complex of TaH2F3 with SiH3F formed when TaHF4 and SiH4 exchange ligands in the gas phase, singlet spin state; ωB97X-D3(BJ); scissile Ta–F bond distance: 2.40 angstrom; Ta–F Mayer BO (bond cleaved in the reaction): 0.18; scissile Si–H bond distance: 2.54 angstrom; Si–H Mayer BO (bond cleaved in the reaction): 0.04; tantalum–hydrogen distance for the bond that the reaction forms: 1.77 angstrom; Mayer bond order (MBO) of the Ta–H bond created during the reaction: 0.92